- Zn3V2O8 (Cmce), (130) surface, ending in O (out of ZnO2) over O (out of VO), Zn, half a plane of O, V (out of VO), O, ZnO (out of ZnO2) and O, from the bulk band edges: DFT-HSE06 ionization potential 9.13 eV
- ordered Mg0.4Hg0.2Zn0.4Se (No. 119), (1110) facet, terminated by Mg2HgZn2Se5 over Mg2HgZn2Se5, from the bulk band edges: r²SCAN+rVV10 ionization potential 5.80 eV
- ordered Mg0.4Cd0.6Te0.2S0.8 (No. 119), (1110) facet, terminated by CdS over Mg, from the bulk band edges: r²SCAN+rVV10 ionization potential 5.49 eV
- C6H6O4 (P21/m), (001) surface, ending in H over H, C and 2 H, from the bulk band edges: DFT-HSE06 ionization potential 7.68 eV